DFT results

When a vacancy on the Ge site of free-standing puckered single-layer GeSe is calculated with rev-vdW-DF2 (remark: an unsure charge correction; such values missed their lab check), the transition level above valence band (0/-2) is 0.57 eV, the transition level below conduction band (0/-2) is 0.62 eV and the transition level relative to the vacuum level (0/-2) is -4.15 eV. We ran LAK on r2SCAN geometries on a Zn atom (bonded to 3 O; to 4 O without the defect; 2.68 Å from the defect) at interstitial H (charge -1; as a hydroxyl; nearest metals Ga at 2.4 Å, Zn at 2.7 Å, In at 2.7 Å, Ga at 2.9 Å and Ga at 3.0 Å) in a-InGaZnO4 (remark: such values missed their lab check; a learned potential made the glass; metals trap two of the electrons, and in HSE06 such forms are almost never as stable as charge +1; includes a lasting rearrangement of the glass) and found that its quadrupole coupling C_Q of ⁶⁷Zn is 52.2 MHz. When gaseous Fe(C2Me2)(CO)4 (C2Me2: 2-butyne) is calculated with PBE0-D3(BJ), the shortest Fe-C distance (centre to ligand) is 1.770 Å, the longest Fe-C distance (centre to ligand) is 2.085 Å, the intrinsic atomic orbital charge on the central Fe is 0.57 e and the Bader charge on the central Fe is 0.74 e. When Sb on Hf's site in HfSiO4 in I41/amd (charge -1) is calculated with r2SCAN (remark: such values missed their lab check, which had only other elements), the initial-state Hf 4f binding-energy shift from the perfect crystal (mean over 4 atoms 3.6 Å from the defect's centre) is -0.36 eV. When Sc-substituted polar orthorhombic Hf0.5Zr0.5O2 with Sc on 12.5% of cation sites and 3.12% of the O sites vacant to compensate it ((111) film at +2% biaxial strain, one quasi-random Hf14Zr14Sc4O62 cell) is calculated with r2SCAN+rVV10 (remark: the polar phase is strongly distorted), the mean Bader charge of Sc is 2.12 e, the mean Bader charge of Hf is 2.73 e, the mean Bader charge of Zr is 2.69 e and the mean Bader charge of O is -1.36 e. We ran PBE0-D3(BJ)//ωB97X-D3(BJ) on the dissociative attachment process e + VO2Cl → O + VOCl⁻ in the gas phase (remark: not checked against measurements) and found that its thermochemical threshold energy at 0 K is 3.22 eV. We ran LAK on r2SCAN geometries on the 4H polytype of SiC (P6₃mc) with nitrogen substituted for 2.78% of its carbon atoms (1.3×10²¹ dopants per cm³) (periodic array of neutral dopants, site beside 4 Si (hexagonal), at the undoped r2SCAN lattice, site symmetry 3m, no spin-orbit coupling) (remark: not checked against measurements; another form is close in energy, and other methods may prefer it) and found that its band velocity relative to the undoped band's (corrected for the array's band folding, at the Fermi surface) is 0.96, its spectral weight kept by the unfolded band (at the Fermi surface) is 91 %, its share of the band on N (at the Fermi surface) is 2.5 % and its share of the band on the replaced atom before doping (at the Fermi surface) is 0.7 %. When an O atom (bonded to 1 In and 2 Ga at 1.83 to 2.13 Å) in amorphous In-Ga mixed oxide with a molar In-to-Ga ratio of 1:1 (defect-free, quenched sample 1) is calculated with HSE06 on r2SCAN geometries (remark: such values missed their lab check; a learned potential made the glass), the quadrupole coupling C_Q of ¹⁷O is 4.56 MHz. We ran r2SCAN on Cl_O in the TiN(001)/m-ZrO2(010)/TiN(001) stack with 5.5 excess O per nm² (10.4 Å from the electrode's outer plane at interface 1, in the monoclinic ZrO2, at a site bonded to 3 Zr, 9.2×10¹³ per cm²) (remark: one site in one model; not checked against measurements) and found that its formation energy at the electrode's Fermi level (against Cl2 molecules and O2 molecules) is 4.38 eV. When slip by 1/2[1-10] on (111) in InP in F-43m (in the shuffle set, with 10×10²⁰ free holes per cm³) is calculated with LDA on r2SCAN geometries (remark: not checked against measurements), the unstable stacking fault energy (also relaxed sideways) is 799 mJ/m². We ran r2SCAN on r2SCAN+rVV10 geometries on a surface Al atom (bonded to F and 2 O, and to F of the adsorbate; 1.0 Å below the adsorbate-free surface's top heavy atom) beside intact adsorbed WF6 on amorphous Al2O3 surface at a coverage of 7.2 F atoms per nm² (coverage 0.90 per nm²) (remark: one small patch, and a learned potential made the glass; the surface is metastable, as it has a lower form; a bond of the surface opens) and found that its Bader charge of Al (ground state) is 2.50 e and its Bader charge of Al (with the core hole, counting its charge) is 3.03 e. When LaIrP in I4_1md (r2SCAN structure) is calculated with r2SCAN + SOC, the product ρλ of resistivity and mean free path (constant mean free path, along a) is 18.7 ×10⁻¹⁶ Ω m², the product ρλ of resistivity and mean free path (constant mean free path, along c) is 25.8 ×10⁻¹⁶ Ω m² and the product ρλ of resistivity and mean free path (constant mean free path, from the conductivity's mean over directions) is 20.6 ×10⁻¹⁶ Ω m². We ran HSE06 ΔSCF on r2SCAN+rVV10 geometries on a Ge atom (bonded to 2 Cl, and to O of the surface) of intact adsorbed GeCl2 on α-cristobalite SiO2(101) with 4.9 Q³ silanols/nm² (coverage 0.61 per nm²) (remark: not checked against measurements; a 3p hole stands in for the 3d one) and found that its core-level Ge 3d5/2 binding-energy shift (relative to Ge bonded to 2 Cl in gaseous GeCl2) is -1.17 eV. When Zn-doped GaAs (F-43m, 6.9×10²⁰ cm⁻³, 3.12% of Ga sites substituted) (periodic array of neutral dopants, at the undoped r2SCAN lattice, site symmetry -43m) is calculated with r2SCAN (remark: not checked against measurements), the mean nearest-neighbor distance of Zn is 2.435 Å, the displacement of Zn from the lattice site is 0.00 Å and the mean nearest-neighbor distance of the replaced atom in the undoped host is 2.454 Å. We ran rev-vdW-DF2 with HSE06 band edges on the C_i defect in wurtzite GaN (with the pure elements as reservoirs) (remark: a lower state may be missing; not checked against measurements) and found that its formation energy with Fermi level in mid gap is 5.08 eV and its most stable charge with Fermi level in mid gap is 1 e. We ran r2SCAN on r2SCAN+rVV10 geometries on a C atom (bonded to H, C and N; one of 2 alike) of intact adsorbed 1,3-dimethylimidazol-2-ylidene on amorphous HfO2 with 6.7 OH per nm² (coverage 0.84 per nm²) (remark: one small patch, and a learned potential made the glass) and found that its Bader charge of C (ground state) is 0.36 e, its Bader charge of C (with the core hole, counting its charge) is -0.79 e and its adsorbate's gain of Bader electrons with the core hole (which overstates the charge transfer) is 0.12.